First-principles data

initially clean TiN(100) with 11.2 H atoms added per nm², recoil ejection of TiH from the surface, collective outward surface-normal kick of TiH, 4 Ti-N and 1 Ti-H substrate bonds, Ti 2.67 Å below the highest atom, 0.71 nm² cell, 0 K; DFT (r2SCAN); mean Ti-N bond length between it and the substrate before the kick: 2.10 Å; length of the Ti-H bond anchoring it to the surface prior to recoil: 2.11 Å; d(Ti-H) within the group, prior to the kick: 1.83 Å; group Bader charge q_Bader before recoil: 1.14 e; initial Bader charge of the Ti recoil atom: 1.72 e; average Bader charge on the bonded H neighbours prior to recoil: -0.69 e